| Formula | System | Method | Remark | Result |
|---|---|---|---|---|
| a Si dangling bond (backed by two Ge and one Si) near the interface of HfO2/SiO2 on Si0.75Ge0.25(001) strained to Si | 0.6 Å into the Si0.75Ge0.25 from interface 4, the lower (001) face of Si0.75Ge0.25 against SiO2, total charge 0, reaction: Si-H → bare Si + H on a nearby anion | r²SCAN + transition-state theory with a kT/h prefactor | one path at one site in one model; the same calculation in HSE06 missed its lab check | common logarithm of the forward rate coefficient in s⁻¹, with zero-point correction, at 125 °C -17.3; common logarithm of the forward rate coefficient in s⁻¹, with zero-point correction, at 400 °C -4.7 |
| •Si≡C_3 centre near the polar-face 4H-SiC/SiO2 interface | 0.8 Å into the 4H-SiC from interface 1, the Si face, (0001), of 4H-SiC against SiO2, total charge 0, reaction: Si-H → H in one of that atom's back bonds | HISS + transition-state theory with a kT/h prefactor | one path at one site in one model; the same calculation in HSE06 missed its lab check | common logarithm of the forward rate coefficient in s⁻¹, with zero-point correction, at 125 °C -31.8; common logarithm of the forward rate coefficient in s⁻¹, with zero-point correction, at 400 °C -13.3; log10 kr (s⁻¹, ZPE-corrected, T = 125 °C) 10.1; log10 kr (s⁻¹, ZPE-corrected, T = 400 °C) 11.5 |
| oxygen vacancy (V_O) close to the interface between amorphous HfO2 and amorphous InGa3Zn2O8 | 6.3 Å into the amorphous InGa3Zn2O8 from interface 2, total charge +1, reaction: H in the O vacancy → the vacancy + H on a nearby anion | r²SCAN + transition-state theory with a kT/h prefactor | one path at one site in one model; not checked against measurements | common logarithm of the forward rate coefficient in s⁻¹, with zero-point correction, at 125 °C -1.9; common logarithm of the forward rate coefficient in s⁻¹, with zero-point correction, at 400 °C 4.4; log10 kr (s⁻¹, ZPE-corrected, T = 125 °C) -8.5; log10 kr (s⁻¹, ZPE-corrected, T = 400 °C) 0.5 |
| intact Al–O bond near the amorphous Al2O3/amorphous InGaZn4O7 interface | 0.9 Å into the amorphous Al2O3 from interface 1, total charge 0, reaction: Al-O + H2 → Al-H + H-O | r²SCAN + transition-state theory with a kT/h prefactor | one path at one site in one model; the reactants have a lower arrangement; not checked against measurements | common logarithm of the forward rate coefficient in s⁻¹, with zero-point correction, at 125 °C 1.9; common logarithm of the forward rate coefficient in s⁻¹, with zero-point correction, at 400 °C 6.6 |
| Si dangling bond (backed by two Si and one O) near the interface of SiO2 on Si(001) (model 3) | 0.7 Å into the Si from interface 2, total charge 0, reaction: Si• + H2 → Si-H + H | HSE06 + transition-state theory with a kT/h prefactor | one path at one site in one model; the released atom ends up bonded, not free; this method missed its lab check | common logarithm of the forward rate coefficient in s⁻¹, with zero-point correction, at 125 °C 8.6; common logarithm of the forward rate coefficient in s⁻¹, with zero-point correction, at 400 °C 10.6; log10 kr (s⁻¹, ZPE-corrected, T = 125 °C) 8.5; log10 kr (s⁻¹, ZPE-corrected, T = 400 °C) 10.5 |
| oxygen vacancy (V_O) close to the interface between amorphous HfO2 and amorphous In3GaZn2O8 | 2.9 Å into the amorphous In3GaZn2O8 from interface 1, total charge +2, reaction: H in the O vacancy + H on a nearby anion → the vacancy + H2 | HSE06 + transition-state theory with a kT/h prefactor | one path at one site in one model; not checked against measurements | common logarithm of the forward rate coefficient in s⁻¹, with zero-point correction, at 125 °C 4.3; common logarithm of the forward rate coefficient in s⁻¹, with zero-point correction, at 400 °C 8.0; log10 kr (s⁻¹, ZPE-corrected, T = 125 °C) 7.7; log10 kr (s⁻¹, ZPE-corrected, T = 400 °C) 10.1 |
| intact Hf–O bond near the amorphous HfO2/amorphous SiO2 interface | 2.1 Å into the amorphous HfO2 from interface 1, total charge 0, reaction: Hf-O + H2 → Hf-H + H-O | r²SCAN+rVV10 + transition-state theory with a kT/h prefactor | one path at one site in one model; not checked against measurements | common logarithm of the forward rate coefficient in s⁻¹, with zero-point correction, at 125 °C -12.1; common logarithm of the forward rate coefficient in s⁻¹, with zero-point correction, at 400 °C -1.6 |
| regular Al-O bond near the interface of Al2O3 on Ga-terminated GaAs(001) | 1.2 Å into the amorphous Al2O3 from interface 1, the upper cation-terminated (001) face of GaAs against Al2O3, total charge 0, reaction: Al-O + H2 → Al-H + H-O | r²SCAN + transition-state theory with a kT/h prefactor | one path at one site in one model; not checked against measurements | common logarithm of the forward rate coefficient in s⁻¹, with zero-point correction, at 125 °C 2.3; common logarithm of the forward rate coefficient in s⁻¹, with zero-point correction, at 400 °C 6.8; log10 kr (s⁻¹, ZPE-corrected, T = 125 °C) 10.5; log10 kr (s⁻¹, ZPE-corrected, T = 400 °C) 11.7 |
| oxygen vacancy (V_O) close to the interface between amorphous HfO2 and amorphous InGaZnO4 | 2.0 Å into the amorphous InGaZnO4 from interface 2, total charge +1, reaction: H in the O vacancy → the vacancy + H on a nearby anion | HSE06 + transition-state theory with a kT/h prefactor | one path at one site in one model; the reactants have a lower arrangement; not checked against measurements | common logarithm of the forward rate coefficient in s⁻¹, with zero-point correction, at 125 °C -1.0; common logarithm of the forward rate coefficient in s⁻¹, with zero-point correction, at 400 °C 4.9 |
| O vacancy near the interface of amorphous HfO2 on monolayer MoS2 | 6.1 Å into the amorphous HfO2 from interface 1, total charge +1, reaction: H in the O vacancy → the vacancy + H on a nearby anion | HSE06+D3(BJ) + transition-state theory with a kT/h prefactor | one path at one site in one model; not checked against measurements | common logarithm of the forward rate coefficient in s⁻¹, with zero-point correction, at 125 °C -22.2; common logarithm of the forward rate coefficient in s⁻¹, with zero-point correction, at 400 °C -7.6; log10 kr (s⁻¹, ZPE-corrected, T = 125 °C) 10.9; log10 kr (s⁻¹, ZPE-corrected, T = 400 °C) 12.0 |
| oxygen vacancy (V_O) close to the interface between amorphous Al2O3 and amorphous SiO2 | 1.2 Å into the amorphous Al2O3 from interface 1, total charge +2, reaction: H in the O vacancy + H on a nearby anion → the vacancy + H2 | r²SCAN + transition-state theory with a kT/h prefactor | one path at one site in one model; an end point may not be fully relaxed; more than one step, with one saddle converged; the reactants have a lower arrangement; not checked against measurements | common logarithm of the forward rate coefficient in s⁻¹, with zero-point correction, at 125 °C 7.1; common logarithm of the forward rate coefficient in s⁻¹, with zero-point correction, at 400 °C 9.7 |
| regular O atom near the interface of amorphous Al2O3 on β-Ga2O3(-201) | 1.4 Å into the amorphous Al2O3 from interface 1, total charge +1, reaction: O-H → H on another O, sought towards the channel's middle | HISS + transition-state theory with a kT/h prefactor | one path at one site in one model; not checked against measurements | common logarithm of the forward rate coefficient in s⁻¹, with zero-point correction, at 125 °C 9.5; common logarithm of the forward rate coefficient in s⁻¹, with zero-point correction, at 400 °C 11.1; log10 kr (s⁻¹, ZPE-corrected, T = 125 °C) 6.2; log10 kr (s⁻¹, ZPE-corrected, T = 400 °C) 9.2 |